Task: estimate the LAK on r²SCAN geometries result for a Zn atom (neighbours O at 1.94, 1.97, 1.97 and 2.04 Å; nearest metal Zn at 2.97 Å; 2.79 Å from the defect) at interstitial H (charge 0; as H on metal; nearest metals Zn at 1.8 Å, Zn at 1.9 Å, Zn at 2.2 Å, Zn at 2.6 Å and Zn at 2.8 Å) in amorphous ternary oxide containing gallium and zinc in a mole ratio of 1 to 1 (remark: a learned potential made the glass; the structure isn't a minimum in HSE06; the isotropic part lacks core polarization; this form is never the stable one in HSE06).
Answer: a_iso(⁶⁷Zn) -7.0 MHz, ⁶⁷Zn hyperfine coupling Axx (smallest-magnitude principal value) -6.2 MHz, ⁶⁷Zn hyperfine principal value (intermediate in magnitude) -7.0 MHz and largest-magnitude principal value of the ⁶⁷Zn hyperfine tensor -7.8 MHz

Task: estimate the HSE06 on r²SCAN geometries result for a Zn atom (neighbours O at 1.92, 1.93, 1.99 and 2.00 Å; H at 2.12 Å; nearest metal Zn at 2.69 Å; 2.12 Å from the defect) at interstitial H (charge 0; as H on metal; nearest metals Zn at 1.7 Å, Zn at 1.8 Å, Zn at 2.1 Å, Zn at 3.0 Å and Zn at 3.1 Å) in amorphous ternary oxide containing indium and zinc in a mole ratio of 1 to 5 (remark: a learned potential made the glass; the structure isn't a minimum in HSE06; the isotropic part lacks core polarization; this form is never the stable one in HSE06).
Answer: a_iso(⁶⁷Zn) -28.3 MHz, ⁶⁷Zn hyperfine coupling Axx (smallest-magnitude principal value) -23.5 MHz, ⁶⁷Zn hyperfine principal value (intermediate in magnitude) -28.0 MHz and largest-magnitude principal value of the ⁶⁷Zn hyperfine tensor -33.5 MHz

Task: estimate the r²SCAN result for a Zn atom (neighbours O at 1.93, 1.97, 2.01, 2.18 and 2.37 Å; nearest metal Ga at 2.95 Å; 4.99 Å from the defect) at an O vacancy holding one H (charge 0; as H on metal; the missing O was bonded to 2 Ga and 1 Zn; nearest metals Ga at 1.9 Å, Ga at 2.0 Å, Zn at 2.3 Å, Ga at 3.2 Å and Ga at 3.3 Å) in amorphous Ga-Zn oxide (Ga:Zn = 5:1) (remark: not checked against measurements; a learned potential made the glass; it may ionize in a larger cell; the isotropic part lacks core polarization; this form is never the stable one in HSE06).
Answer: a_iso(⁶⁷Zn) 25.8 MHz, ⁶⁷Zn hyperfine coupling Axx (smallest-magnitude principal value) 25.0 MHz, ⁶⁷Zn hyperfine principal value (intermediate in magnitude) 25.2 MHz and largest-magnitude principal value of the ⁶⁷Zn hyperfine tensor 27.1 MHz

Q: What does r²SCAN give for a Zn atom (neighbours O at 1.88, 1.88 and 1.99 Å; nearest metal Zn at 2.76 Å; 2.18 Å from the defect) at an O vacancy (charge +1; the missing O was bonded to 1 Ga and 3 Zn; nearest metals Ga at 1.7 Å, Zn at 1.9 Å, Zn at 2.2 Å, Zn at 2.7 Å and Zn at 3.3 Å) in amorphous ternary oxide containing gallium and zinc in a mole ratio of 1 to 5 (remark: not checked against measurements; a learned potential made the glass; the structure isn't a minimum in HSE06; the isotropic part lacks core polarization; this form is never the stable one in HSE06)?
A: The a_iso(⁶⁷Zn) is 11.8 MHz, the ⁶⁷Zn hyperfine coupling Axx (smallest-magnitude principal value) is 7.7 MHz, the ⁶⁷Zn hyperfine principal value (intermediate in magnitude) is 11.4 MHz and the largest-magnitude principal value of the ⁶⁷Zn hyperfine tensor is 16.3 MHz.

Q: What does HSE06 on r²SCAN geometries give for a Zn atom (neighbours O at 1.89, 1.93, 2.03, 2.13 and 2.34 Å; nearest metal Ga at 2.86 Å; 4.34 Å from the defect) at interstitial H (charge 0; as H on metal; nearest metals Ga at 1.9 Å, Zn at 2.6 Å, Ga at 2.7 Å, Ga at 2.8 Å and In at 2.9 Å) in a-InGaZnO (In:Ga:Zn = 2:1:1) (remark: a learned potential made the glass; the isotropic part lacks core polarization; this form is never the stable one in HSE06)?
A: The a_iso(⁶⁷Zn) is -4.9 MHz, the ⁶⁷Zn hyperfine coupling Axx (smallest-magnitude principal value) is -4.2 MHz, the ⁶⁷Zn hyperfine principal value (intermediate in magnitude) is -4.8 MHz and the largest-magnitude principal value of the ⁶⁷Zn hyperfine tensor is -5.7 MHz.

Task: estimate the HSE06 on r²SCAN geometries result for a Zn atom (neighbours O at 1.89, 1.95, 1.99 and 2.10 Å; nearest metal In at 2.98 Å; 3.66 Å from the defect) at an O vacancy holding two H (charge +1; as two H on metals; the missing O was bonded to 2 In and 1 Ga; nearest metals Ga at 1.7 Å, In at 2.0 Å, In at 2.4 Å, Ga at 3.3 Å and Zn at 3.9 Å) in InGaZnO₄ in a low-density amorphous state at 4.75 g/cm³ (remark: a learned potential made the glass; the structure isn't a minimum in HSE06; the isotropic part lacks core polarization; this form is never the stable one in HSE06).
Answer: a_iso(⁶⁷Zn) -0.6 MHz, ⁶⁷Zn hyperfine coupling Axx (smallest-magnitude principal value) 1.1 MHz, ⁶⁷Zn hyperfine principal value (intermediate in magnitude) -1.2 MHz and largest-magnitude principal value of the ⁶⁷Zn hyperfine tensor -1.6 MHz

Task: estimate the r²SCAN result for a Zn atom (neighbours O at 1.95, 1.95, 1.99 and 2.03 Å; nearest metal Ga at 2.93 Å; 2.83 Å from the defect) at interstitial H (charge 0; as H on metal; nearest metals Zn at 1.8 Å, Zn at 1.9 Å, Zn at 2.8 Å, Zn at 3.1 Å and Ga at 3.3 Å) in amorphous Ga-Zn oxide (Ga:Zn = 2:1) (remark: a learned potential made the glass; the isotropic part lacks core polarization; this form is never the stable one in HSE06).
Answer: a_iso(⁶⁷Zn) -3.6 MHz, ⁶⁷Zn hyperfine coupling Axx (smallest-magnitude principal value) -3.3 MHz, ⁶⁷Zn hyperfine principal value (intermediate in magnitude) -3.5 MHz and largest-magnitude principal value of the ⁶⁷Zn hyperfine tensor -3.9 MHz

Task: estimate the HSE06 on r²SCAN geometries result for a Zn atom (neighbours O at 1.90, 2.03 and 2.06 Å; nearest metal Zn at 2.61 Å; 2.2 Å from the defect) at an O vacancy (charge +1; the missing O was bonded to 1 In, 1 Ga and 1 Zn; nearest metals In at 2.1 Å, Zn at 2.2 Å, Ga at 2.5 Å, Zn at 3.4 Å and Zn at 3.5 Å) in a-InGaZnO (In:Ga:Zn = 2:1:2) (remark: not checked against measurements; a learned potential made the glass; it may ionize in a larger cell; the isotropic part lacks core polarization; this form is never the stable one in HSE06).
Answer: a_iso(⁶⁷Zn) 152 MHz, ⁶⁷Zn hyperfine coupling Axx (smallest-magnitude principal value) 145 MHz, ⁶⁷Zn hyperfine principal value (intermediate in magnitude) 145 MHz and largest-magnitude principal value of the ⁶⁷Zn hyperfine tensor 166 MHz

Q: What does r²SCAN give for the metal with the most spin at interstitial H (charge 0; with a neutral H atom or a hole on O) in amorphous ternary oxide containing gallium and zinc in a mole ratio of 1 to 2 (remark: not checked against measurements; a learned potential made the glass; the isotropic part lacks core polarization; such forms are almost never the stable ones; some sites aren't minima in HSE06; some sites ionize in HSE06)?
A: The isotropic ⁶⁷Zn hyperfine coupling (mean over 8 sites where that is Zn) is -33.0 MHz, the isotropic ⁶⁷Zn hyperfine coupling (lowest of 8 sites where that is Zn) is -53.0 MHz, the isotropic ⁶⁷Zn hyperfine coupling (highest of 8 sites where that is Zn) is 28.0 MHz and the scatter (1σ) of the isotropic ⁶⁷Zn hyperfine coupling (over 8 sites where that is Zn) is 26 MHz.

Q: What does r²SCAN give for a Zn atom (neighbours O at 1.82, 1.91 and 2.13 Å; nearest metal Ga at 2.73 Å; 1.85 Å from the defect) at an O vacancy (charge +1; the missing O was bonded to 1 In and 3 Zn; nearest metals Zn at 1.9 Å, In at 1.9 Å, Zn at 2.3 Å, Zn at 2.5 Å and Zn at 3.5 Å) in a-InGaZnO (In:Ga:Zn = 1:1:2) (remark: not checked against measurements; a learned potential made the glass; the isotropic part lacks core polarization; this form is never the stable one in HSE06)?
A: The a_iso(⁶⁷Zn) is 66.6 MHz, the ⁶⁷Zn hyperfine coupling Axx (smallest-magnitude principal value) is 53.9 MHz, the ⁶⁷Zn hyperfine principal value (intermediate in magnitude) is 62.9 MHz and the largest-magnitude principal value of the ⁶⁷Zn hyperfine tensor is 83.1 MHz.

Task: estimate the LAK on r²SCAN geometries result for a Zn atom (neighbours O at 1.93, 1.95, 1.98 and 2.36 Å; H at 1.78 Å; nearest metal Zn at 2.69 Å; 1.78 Å from the defect) at interstitial H (charge 0; as H on metal; nearest metals Zn at 1.7 Å, Zn at 1.8 Å, Zn at 2.1 Å, Zn at 3.5 Å and Ga at 3.5 Å) in a-InGaZnO (In:Ga:Zn = 2:1:3) (remark: a learned potential made the glass; the structure isn't a minimum in HSE06; the isotropic part lacks core polarization; this form is never the stable one in HSE06).
Answer: a_iso(⁶⁷Zn) -34.0 MHz, ⁶⁷Zn hyperfine coupling Axx (smallest-magnitude principal value) -24.2 MHz, ⁶⁷Zn hyperfine principal value (intermediate in magnitude) -33.8 MHz and largest-magnitude principal value of the ⁶⁷Zn hyperfine tensor -44.0 MHz

Q: What does HSE06 on r²SCAN geometries give for a Zn atom (neighbours O at 1.91, 1.92 and 2.10 Å; nearest metal Zn at 2.78 Å; 1.91 Å from the defect) at an O vacancy (charge +1; the missing O was bonded to 1 In and 2 Zn; nearest metals Zn at 1.9 Å, Zn at 1.9 Å, In at 2.1 Å, Zn at 3.3 Å and Zn at 3.4 Å) in amorphous ternary oxide containing indium and zinc in a mole ratio of 1 to 2 (remark: not checked against measurements; a learned potential made the glass; the isotropic part lacks core polarization; this form is never the stable one in HSE06)?
A: The a_iso(⁶⁷Zn) is 132 MHz, the ⁶⁷Zn hyperfine coupling Axx (smallest-magnitude principal value) is 125 MHz, the ⁶⁷Zn hyperfine principal value (intermediate in magnitude) is 127 MHz and the largest-magnitude principal value of the ⁶⁷Zn hyperfine tensor is 145 MHz.